| compound | symmetry | functional | remark | net spin moment [Bohr magnetons per atom] |
|---|---|---|---|---|
| monoclinic CrCsBr<sub>2</sub>Cl | Cc, no. 9 | r2SCAN+U | - | 0.00 |
| monoclinic MnCuRb<sub>2</sub>Cl<sub>6</sub> | C2/m, no. 12 | r2SCAN+U+rVV10 | the magnetic order is undecided | 0.40 |
| orthorhombic BiAgCs<sub>2</sub> | Cmcm, no. 63 | r2SCAN+rVV10 | - | 0.00 |
| monoclinic MoPrBa<sub>2</sub>O<sub>6</sub> | C2/m, no. 12 | r2SCAN+U | 4f moments left out | 0.00 |
| orthorhombic OsLuB<sub>2</sub> | Pnma, no. 62 | r²SCAN | - | 0.00 |
| orthorhombic YLiS<sub>2</sub> | Pnma, no. 62 | r²SCAN | - | 0.00 |
| monoclinic Mn<sub>6</sub>Ba<sub>5</sub>C<sub>2</sub>P<sub>6</sub> | Pm, no. 6 | r²SCAN | - | 0.00 |
| tetragonal TiHfSr<sub>2</sub>O<sub>6</sub> | I4/m, no. 87 | r2SCANh | - | 0.00 |
| orthorhombic Ba(OH)<sub>2</sub>·H<sub>2</sub>O | Pmc2<sub>1</sub>, no. 26 | r²SCAN | - | 0.00 |
| tetragonal Al<sub>2</sub>Cu<sub>10</sub>Li<sub>5</sub>Si<sub>3</sub> | I4/mmm, no. 139 | r²SCAN | - | 0.00 |
| trigonal Be<sub>4</sub>CrV | P-3m1, no. 164 | r²SCAN | - | 0.00 |
| Pb4LiRb3 | Cmcm | PBE | - | 0.00 |